At the r2SCAN+D3(BJ) level, substitutional tin on the aluminum site (Sn_{Al}) in aluminate sodalite Sr4Al6O12S (on 1 of 12 sublattice sites) shows a substitution energy of 6.41 eV. According to GGA-PBEsol, a neutral nitrogen interstitial (N_{i}) in anti-Th3P4-type Yb4As3 (28-atom supercell, As-rich conditions) has a formation energy of 1.45 eV. According to r2SCAN+SOC, the neutral tungsten vacancy (V_{W}) (site 1 of 3) in TaW5Mo6 (space group Immm, orthorhombic) (calculated in a cell of 24 atoms) has a density of states within about 0.4 eV of the Fermi level of 0.569 states/eV per atom. At the optB88-vdW level, neutral antisite copper on the cobalt sublattice (Cu_{Co}) (11-fold site) in Co2PtCu4Al3 (space group P3m1, trigonal) (calculated in a cell of 30 atoms) shows a density of states within about 0.4 eV of the Fermi level of 0.699 states/eV per atom, a spin polarisation near the Fermi level of -35.27 %, a net spin moment of the cell of 4.154 μB and a largest spin moment on one atom of 0.908 μB. According to GGA-PBEsol, substitutional chromium on the manganese site (Cr_{Mn}) (5-fold site) in Mn4N3 (space group I4/mmm, tetragonal) (on 1 of 20 sublattice sites) has a substitution energy of -0.33 eV. According to MACE-MPA-0 (machine-learned potential), ScIn2GaAl3N7 (space group Cm, monoclinic) has a shear modulus (Hill average) of 70.66 GPa, a Young's modulus (Hill average) of 183.6 GPa, a highest zone-centre vibration of the computed cell of 727.2 cm⁻¹, an energy of mixing from ScGa3Al3N7 and ScIn3Al3N7 in the Cm structure of 1.876 meV/atom, a Poisson's ratio (Hill average) of 0.299 and a longitudinal speed of sound in a polycrystal of 7.089 km/s. At the r²SCAN level, L12 FePd3 shows a density of states within about 0.4 eV of the Fermi level of 0.716 states/eV per atom, a spin polarisation near the Fermi level of -46.00 % and a largest spin moment on one atom of 3.577 μB. Measurements on it find an ordered moment of 2.73 μB (AuCu3 type, for Fe, literature value, atomic order possibly incomplete). According to HISS, a (100) film of KAuBr3 (about 11 Å thick (on the ordered crystal's own axes), with Cl for the outermost Br) has an electron affinity of 5.15 eV.